Calculated properties

At the DFT-r2SCAN level, a Mn atom occupying an Al lattice site in wurtzite AlN (P63mc) (charge -1, 5 unpaired electrons) shows a radial distance R of the 3 nearest N atoms from Mn of 2.05 Å, a force constant k of the Mn–N stretch (3 nearest N atoms) of 6.9 eV/Å², a Mn–N distance (4th nearest N atom) of 2.07 Å and a spring constant along the line from manganese to the 4th closest nitrogen atom of 5.6 eV/Å². At the DFT-r2SCAN level, a Mn atom occupying a Ga lattice site in hexagonal GaN (neutral, 4 unpaired electrons) shows a radial distance R of the 2 nearest N atoms from Mn of 1.97 Å, a force constant k of the Mn–N stretch (2 nearest N atoms) of 5.7 eV/Å², an interatomic distance r(Mn–N) to the 3rd through 4th closest N atoms of 1.98 Å and a Mn–N bond-stretching force constant k (3rd–4th closest N atoms) of 5.0 eV/Å².